Computed values

[PBE] TiCr2Ga6 (C222): N(E) within ~0.2 eV of EF = 0.851 states/eV per atom, spin polarization near EF = -38.42 %, maximum local spin moment = 2.764 μB
[rigid-ion Morse (force field)] Ba2TiSnO6 (P4/mmm), -3% biaxial strain in the (110) plane: strain-induced change in total energy = 20.71 meV per atom, average in-plane stress (σxx + σyy)/2 (tensile > 0) = -8.694 GPa
[PBE+U] GdMnIn4 (Cmcm): mean atomic volume = 24 Å³/atom
[PET-OMat-S (machine-learned potential)] IrNiGeSi (Pmn21): mean atomic volume = 14 Å³/atom
[PBEsol] GaAlB3N5 (R3m), +1.5% biaxial strain in the (11-20) plane (remark: doubtful): electron effective mass = 0.45 m0
[LDA] α-CsCl (Pm-3m), at 1.5 GPa: calculated electronic band gap = 4.9 eV; vs experiment: CsCl (CsCl type, Pm-3m) at ambient pressure: band gap 8.3 eV (mostly low-temperature values)
[mBJ] ordered Sc0.5Al0.5N (R3m), +1.5% biaxial strain in the (10-10) plane (remark: doubtful: the k-points may have missed a band edge, or a crossing of bands): calculated lowest direct band-gap energy E_dir = 4.217 eV
[PBEsol] ordered Mg0.5Zn0.5O (P3m1), P3m1 order with 50% unlike pairs: a = 3.264 Å, c-axis lattice parameter = 15.37 Å, theoretical density = 4.273 g/cm3, average nearest-neighbor distance = 1.971 Å
[r2SCAN] GeZrO4 (Pmmn): hole effective mass (harmonic mean over directions) = 1.390 m0
[PBE] MoCr3O8 (Cmmm): formation energy from the elements = -1.9 eV per atom
[MACE-MPA-0 (machine-learned potential)] Hf2ZrNbO8 (Pmm2), +2.4% uniaxial strain along [001]: mean atomic volume = 11 Å³/atom
[PBE] CrMn3O8 (C2/m), +0.8% uniaxial strain along [001]: first-shell Cr bond distance (max.) = 1.905 Å, avg. transverse strain εT = -0.348 %
[PBEsol] KLiSnN2 (P-4m2): calculated electronic band gap = 0.6 eV
[PBE] Mo2Se3Te, sheet: electron effective mass = 0.63 m0
[PBE] YGaSc2Al2N6 (C2), at 2 GPa: a = 5.379 Å, unit cell dimension b = 9.490 Å, c-axis lattice parameter = 5.371 Å, theoretical density = 4.951 g/cm3, average nearest-neighbor distance = 2.098 Å, shortest Y–neighbor distance in the first coordination shell = 2.286 Å
[PBE] Cu3In2AlO6 (C2/m), at 12 GPa: mean atomic volume = 12 Å³/atom